crystal & theory & remark & result \\
\hline
isolated W(ads) at step B (triangular microfacet) of Pd(111) & GGA-PBEsol & the adatom is metastable, as it's lower once it enters or rearranges the surface; the program warned about an electronic state & d$_{NN}$(Pd) at the step foot 2.38 Å; q$_B$ at the foot of the step 0.99 e; unsigned Hirshfeld atomic spin moment at the foot of the step 0.00 μ_B \\
one Co atom adsorbed on two Pd monolayers grown pseudomorphically on Mo(110) & r2SCAN+rVV10 & probably depends on the cell's size; the added element's arrangement is assumed & shortest distance to an Pd atom at the transition state of the lowest-barrier hop 2.33 Å; h$_{TS}$ of the easiest hop (zero at the clean surface's outermost atom) 1.66 Å; QTAIM (Bader) charge at the saddle point of the lowest-barrier hop 0.53 e; unsigned Hirshfeld spin moment of the adatom in the transition state for the easiest hop 2.52 μ_B \\